| Crystal | Symmetry | Theory | Result |
|---|---|---|---|
| Ag3PdF7 | Cm | r²SCAN | hole effective mass at 19° from the normal to the ab plane 2.8 m_0; hole mass 19° off the a-axis 5.2 m_0 |
| K2InBiO | P2_1/m | r2SCAN+rVV10 | number of electrons in occupied 3p states per K atom 6.0; VBM-referenced center of mass of the occupied K 3p partial DOS -14.56 eV; number of electrons in occupied 5s states per In atom 1.0; VBM-referenced center of mass of the occupied In 5s partial DOS -5.40 eV; number of electrons in occupied 5p states per In atom 1.5; VBM-referenced center of mass of the occupied In 5p partial DOS -3.57 eV |